First-principles data

Compound, Case, Theory, Remark, Result
Ta_Ni substitutional defect 3.8 Å beneath the Ni-terminated (100) surface of δ-Ni₂Si, indices refer to a cell with b < a < c, r2SCAN+rVV10 on rescaled rev-vdW-DF2 geometries, "the same calculation in rev-vdW-DF2 missed its lab check on pure metals; the clean slab may be magnetic; a whole plane shifted sideways, so it may depend on the slab's size", substitution energy of Ta for Ni relative to solid Ta and ferromagnetic bulk Ni 1.52 eV
"substitutional Ag (Si site, 1.4 Å deep) in Si-terminated RhSi(011) (MnP prototype)", "b < a < c setting, Ag relaxes off-site", BEEF-vdW on rescaled rev-vdW-DF2 geometries, the same calculation in rev-vdW-DF2 missed its lab check on pure metals, "energy to replace one silicon atom with silver using the elemental solids as reservoirs 2.43 eV; impurity segregation energy, E(this site) − E(same site type 4.2 Å deep) -0.99 eV"
single Pt-for-W substitution 1.2 Å under the terminating Si plane of tetragonal WSi₂(112), -, BEEF-vdW on rescaled rev-vdW-DF2 geometries, the same calculation in rev-vdW-DF2 missed its lab check on pure metals, "energy to replace one tungsten atom with platinum using the elemental solids as reservoirs 0.04 eV; impurity segregation energy, E(this site) − E(same site type 5.1 Å deep) -1.05 eV"
tungsten incorporated at one Si lattice site 5.3 Å beneath the ZrSi₂(021) surface (Si-terminated), "axes c < a < b, W relaxes off the site", r2SCAN+rVV10 on rescaled rev-vdW-DF2 geometries, the same calculation in rev-vdW-DF2 missed its lab check on pure metals, energy to replace one silicon atom with tungsten using the elemental solids as reservoirs 3.21 eV
Nb(110) slab with a single Mg-for-Nb substitution at 4.6 Å depth, -, RPBE on rescaled rev-vdW-DF2 geometries, the same calculation in rev-vdW-DF2 missed its lab check on pure metals, energy to replace one niobium atom with magnesium using the elemental solids as reservoirs 0.78 eV
I in place of one Co atom in the top plane of the ferromagnetic Co(0001) surface, relaxed I position: off-site, RPBE on rescaled rev-vdW-DF2 geometries, the same calculation in rev-vdW-DF2 missed its lab check on pure metals, "substitutional defect formation energy E_f (I source: gaseous HI − ½ H₂, Co sink: ferromagnetic solid Co) -0.64 eV; impurity segregation energy, E(this site) − E(same site type 4.0 Å deep) -4.02 eV"
arsenic incorporated at one Si lattice site 4.2 Å beneath the TaSi₂(10-12) surface (Si-terminated), -, RPBE on rescaled rev-vdW-DF2 geometries, the same calculation in rev-vdW-DF2 missed its lab check on pure metals, "substitutional impurity formation energy (μ_As set by gaseous AsH₃ minus 3/2 H₂, μ_Si by bulk solid Si) 0.20 eV"
Sb in place of one W atom 4.6 Å below the W(100) surface, -, rev-vdW-DF2, this method missed its lab check on pure metals, "substitutional impurity formation energy (μ_Sb set by gaseous SbH₃ minus 3/2 H₂, μ_W by bulk solid W) 1.07 eV"
I in place of one Rh atom 2.2 Å below the stepped Rh(211) surface, -, RPBE on rescaled rev-vdW-DF2 geometries, "the same calculation in rev-vdW-DF2 missed its lab check on pure metals; metastable, as a structure with a displaced host atom lies over 1 eV lower", "E_f(I_Rh) vs. HI(g) − 0.5 H₂(g) and solid Rh 2.54 eV; impurity segregation energy, E(this site) − E(same site type 4.5 Å deep) -0.38 eV"
Br in place of one N atom 2.1 Å below the TiN(100) surface, -, BEEF-vdW on rescaled rev-vdW-DF2 geometries, "the same calculation in rev-vdW-DF2 missed its lab check on pure metals; run without spin, though it may be magnetic", "substitution energy (Br taken from gaseous HBr minus ½ H2, N returned to gaseous NH3 minus 3/2 H2) 6.83 eV; impurity segregation energy, E(this site) − E(same site type 4.3 Å deep) 0.46 eV"
Ti in place of one Si atom in the top plane of the Co/Si-terminated CoSi(100) surface, -, rev-vdW-DF2, this method missed its lab check on pure metals; the clean slab may be magnetic, energy to replace one silicon atom with titanium using the elemental solids as reservoirs 0.15 eV
Si in place of one Co atom in the top plane of the Co/Si-terminated CoSi2(110) surface, -, RPBE on rescaled rev-vdW-DF2 geometries, the same calculation in rev-vdW-DF2 missed its lab check on pure metals, "substitution energy of Si for Co relative to solid Si and ferromagnetic bulk Co 0.67 eV; impurity segregation energy, E(this site) − E(same site type 3.8 Å deep) -1.19 eV"
Ru(10-11) slab with a single O-for-Ru substitution at 0.3 Å depth, relaxed O position: off-site, BEEF-vdW on rescaled rev-vdW-DF2 geometries, "the same calculation in rev-vdW-DF2 missed its lab check on pure metals; metastable, as the impurity lies lower away from the site", "E_sub (O from H₂O(g) − H₂(g), Ru to Ru(s)) 0.84 eV; impurity segregation energy, E(this site) − E(same site type 4.4 Å deep) -3.02 eV"
"Ta_Mo in MoSi₂(10-11) (hexagonal, Si termination, site depth 1.7 Å)", -, RPBE on rescaled rev-vdW-DF2 geometries, the same calculation in rev-vdW-DF2 missed its lab check on pure metals, "energy to replace one molybdenum atom with tantalum using the elemental solids as reservoirs -0.03 eV; impurity segregation energy, E(this site) − E(same site type 4.6 Å deep) -0.14 eV"
one arsenic atom incorporated on the aluminum sublattice of CoAl at 2.1 Å below the Al/Co-terminated (110) face, -, BEEF-vdW on rescaled rev-vdW-DF2 geometries, the same calculation in rev-vdW-DF2 missed its lab check on pure metals, "substitutional impurity formation energy (μ_As set by gaseous AsH₃ minus 3/2 H₂, μ_Al by bulk solid Al) 0.30 eV; impurity segregation energy, E(this site) − E(same site type 4.1 Å deep) -0.44 eV"
Mo(111) slab with a single Ga-for-Mo substitution at 5.2 Å depth, -, r2SCAN+rVV10 on rescaled rev-vdW-DF2 geometries, the same calculation in rev-vdW-DF2 missed its lab check on pure metals, "substitutional impurity formation energy (μ_Ga set by gaseous GaH₃ minus 3/2 H₂, μ_Mo by bulk solid Mo) -1.26 eV"